crystal, symmetry, method, result
Ba2TaSbO6, R3, r2SCAN, static dielectric constant ε_0 26.3
Th2ZnSi2, Immm, r2SCAN, formation energy -0.59 eV/atom
Yb3InN, Pm-3m, r2SCAN, mass density 9.75 g/cc; E_hull (compound itself excluded from the hull) -15 meV atom⁻¹; atomisation energy per atom 3.65 eV/atom; DOS at E_F 3.11 per eV per atom
ZrNbGe, I4/mmm, r2SCAN, formation energy -0.78 eV/atom